Simulation summary

Within r2SCAN, Na2KAsO4 (I-42m) is found to have a hole mass (in the ab plane) of 8.7 m_e and a hole mass (along c) of 6.6 m_e.
Within r2SCAN+rVV10, Ba4TiP4 (P42/nmc) is found to have a hole mass (in the ab plane) of 0.86 m_e and a hole mass (along c) of 0.80 m_e.
platinum diphosphide (Pnnm) was studied in r2SCAN, where its hole mass (along a) equals 0.14 m_e, its hole mass (along c) equals 0.19 m_e and its hole mass (along b) equals 0.66 m_e.
TlP5 (Pmc21) was studied in r2SCAN, where its hole mass (along a) equals 1.0 m_e, its hole mass (along b) equals 1.3 m_e and its hole mass (along c) equals 3.0 m_e.